HSE06 run on CrTeI (space group P3m1) finished: calculated smallest valence-to-conduction band separation at the same k-point = 1.68 eV
r²SCAN+U run on Fe9(OH)27·5H2O (space group P1) finished: calculated smallest valence-to-conduction band separation at the same k-point = 2.53 eV
r²SCAN run on HfMo2O5 (space group C2/c) finished: calculated smallest valence-to-conduction band separation at the same k-point = 0.98 eV
HSE06 run on NaMgIrH6 (space group P4/nmm) finished: calculated smallest valence-to-conduction band separation at the same k-point = 5.06 eV, bandgap calculated with spin–orbit coupling (SOC) = 4.73 eV